Computed values

Within HSE06 hybrid DFT, tetragonal RuCoCuAl (P4mm, tetragonal) (sheared by +4.5% between the [001] and [110] axes) (remark: doubtful: the run may have ended in a false, metastable or unconverged electronic or spin state) is found to have a net moment of 0.63 μB/atom.